## BaSrTe2 (space group P4/mmm)
PET-OMAD-S (machine-learned potential) results
formation enthalpy: -1.73 eV/atom

## La2MnIr2 (space group C2/m)
PBEsol+U+SOC results
magnetization M: 0.00 Bohr magnetons per atom

## LiBrI6 (space group R-3m)
DFT-r2SCAN results
CBM effective mass: 0.18 m₀

## Ba3Ta2CrO9 (space group P-3m1)
DFT-PBEsol results
isotropic aggregate VS: 3.564 km/s
Debye temperature ΘD from the average sound velocity: 501.3 K